formula  symmetry  system  functional  remark  result
tetragonal Sr2CaSbBr2Cl  P4/mmm, no. 123  -  HSE06  -  calculated band-gap energy 2.27 eV
monoclinic Pb2Sn2SeSTe2  P2/m, no. 10  -  LDA  -  maximum phonon frequency at Γ (simulation cell) 172.8 cm⁻¹
tetragonal MgHg3S4  I-42m, no. 121  -  r²SCAN0+SOC  -  calculated smallest direct gap 2.221 eV
cubic MgRuNiAl  F-43m, no. 216  -  PET-OMat-S (machine-learned potential)  -  formation energy per atom -0.36 eV atom⁻¹
trigonal CaZn2Se3  P3m1, no. 156  -  PET-OMat-S (machine-learned potential)  -  formation energy per atom -0.99 eV atom⁻¹
Al4NP2Sb  P-4m2  -  r2SCAN  without LO-TO splitting  highest optical phonon frequency at Γ 500 cm⁻¹
orthorhombic Ti3Mo3Si4  Amm2, no. 38  -  HISS  -  near-Fermi-level density of states (DOS, window half-width ≈ 0.2 eV) 0.461 states/eV per atom
ZrRu2Sn  Fm-3m  -1% biaxial strain in the (001) plane  rev-vdW-DF2  -  softest optical mode frequency at q = 0 (negative if unstable) 182.4 cm⁻¹